{"formula": "a-Si₃N₄ slab terminated by NH₂ (4.3 nm⁻²) and NH (4.3 nm⁻²)", "case": "reaction C6H4N3* + H2O → benzotriazole + OH* at a full inhibitor layer of benzotriazole (bound by benzotriazole + NH2* → C6H4N3* + NH3; 3.4 per nm²), surface cell area 1.16 nm², p = 10 Pa", "xc": "transition-state theory on optB88-vdW//r2SCAN+rVV10", "remark": "r2SCAN+rVV10 missed its lab check on layers' densities and losses; its edge-sharing tetrahedra may be unusually reactive; one patch of a glass that a learned potential made; the loss may only thin the layer; the saddle covers only part of the step; the slab has a lower form; the top comes before the co-reactant splits", "log10 of net reaction events per site per second at 150 °C, disregarding competing reactions": -13.9, "log10 of net reaction events per site per second at 250 °C, disregarding competing reactions": -11.3, "log10 of net reaction events per site per second at 350 °C, disregarding competing reactions": -9.5, "log10 of net reaction events per site per second at 450 °C, disregarding competing reactions": -8.1}
{"formula": "a-SiO₂ with an OH site density of 4.1 sites/nm²", "case": "reaction [C2H3O2]* + MoO2Cl2 → Cl* + [C2H3O2]MoO2Cl at a full inhibitor layer of acetic acid (bound by AcOH + OH* → C2H3O2* + H2O; 3.4 per nm²), surface cell area 1.45 nm², p = 10 Pa", "xc": "transition-state theory on HSE06-D3(BJ)//r2SCAN+rVV10", "remark": "not checked against measurements; a higher saddle may lie on the way; an unconfirmed saddle; one patch of a glass that a learned potential made; the by-product is still bonded; the slab has a lower form; with estimated vibrations", "log10 of net reaction events per site per second at 250 °C, disregarding competing reactions": -8.9, "log10 of net reaction events per site per second at 400 °C, disregarding competing reactions": -7.1, "log10 of net reaction events per site per second at 550 °C, disregarding competing reactions": -5.9}
{"formula": "clean Ru(0001)", "case": "reaction Mo(NMe2)4 → Mo(NMe2)3* + NMe2* (Mo(NMe2)4 = tetrakis(dimethylamido)molybdenum), surface cell area 1.01 nm², p = 10 Pa", "xc": "transition-state theory on r2SCAN+rVV10", "remark": "this method missed its lab check on sticking probabilities; a structure isn't fully relaxed; crowded by its periodic images; the path was followed in a higher electronic state; with estimated vibrations", "log10 of net reaction events per site per second at 150 °C, disregarding competing reactions": 4.2, "log10 of net reaction events per site per second at 250 °C, disregarding competing reactions": 4.1, "log10 of net reaction events per site per second at 350 °C, disregarding competing reactions": 4.1, "log10 of net reaction events per site per second at 450 °C, disregarding competing reactions": 4.1}
{"formula": "amorphous Al2O3 with 7.2 OH per nm²", "case": "reaction [C6H6N]* + Mo(cht)(CO)3 → [C6H6N]Mo(cht)(CO)2* + CO (Mo(cht)(CO)3 = tricarbonyl(cycloheptatriene)molybdenum) at a full inhibitor layer of aniline (bound by aniline + OH* → C6H6N* + H2O; 4.5 per nm²), less one molecule per cell,, 1.11 nm² cell, gas at 10 Pa", "xc": "transition-state theory on ωB97M-V//r2SCAN+rVV10", "remark": "not checked against measurements; a spectator ligand has slipped on or left its metal; from a constrained structure, not a true saddle; one patch of a glass that a learned potential made; the slab has a lower form; with estimated vibrations", "log10 of net reaction events per site per second at 150 °C, disregarding competing reactions": -17.6, "log10 of net reaction events per site per second at 250 °C, disregarding competing reactions": -14.7, "log10 of net reaction events per site per second at 350 °C, disregarding competing reactions": -12.7}